formula & space group & case & theory & remark & V/N [Å³/atom] \\
\hline
V3PbC & Cmcm & at 8 GPa & r2SCAN & - & 13.6 \\
Zr$_6$MnSn$_2$ & P-62m & 4 GPa & PET-OMat-S (machine-learned potential) & - & 20.8 \\
VBiO$_3$ & Pm-3m & - & SCAN & not the ground state & 11.7 \\
CeSn & I4$_1$/amd & - & MACE-MPA-0 (machine-learned potential) & - & 27.2 \\